Compound; Space group; Theory; Result
As2Pd7Te; I4/mmm, #139; HSE; calculated band gap with spin-orbit coupling 0.00 eV
Cm5Nb2O12; C2/m, #12; r²SCAN; volume 14.6 Å³/atom
lanthanum magnesium iron oxide La2MgFeO6; C2/m, #12; r2SCAN+U; "elastic constant (C44) 76.4 GPa; elastic constant (C55) 80.5 GPa; elastic constant (C66) 48.5 GPa; elastic constant (C15) -26.5 GPa; elastic constant (C25) -4.9 GPa; elastic constant (C35) -13.2 GPa"
Sr5V3O12Cl; P63/m; r²SCAN; "energy above hull 0.0 meV/atom; cohesive energy 5.92 eV/atom; density 4.12 g/cm³"
HoCo6Ge6; P6/mmm; r²SCAN; "states at the Fermi level per eV per atom of its element (Ho 5d) 0.16; states at the Fermi level per eV per atom of its element (Co 3d) 0.36; states at the Fermi level per eV per atom of its element (Ge 4s) 0.009; states at the Fermi level per eV per atom of its element (Ge 4p) 0.094"
CsNa(ClO3)2; C2/c; r²SCAN; "electron density of states mass 2.0 m_e; effective density of conduction states at 300 K 7.2e+19 per cm³; distance to the next conduction band 0.19 eV; hole mass 14 m_e; hole density of states mass 12 m_e; effective density of valence states at 300 K 9.9e+20 per cm³"
Ti3V3Ga2; R32; r²SCAN; "mean Bader charge (Ti) 0.86 e; mean Bader charge (V) 0.12 e; mean Bader charge (Ga) -1.47 e"
intermetallic YPd2In5; Immm, #71; r²SCAN; bulk modulus 85 GPa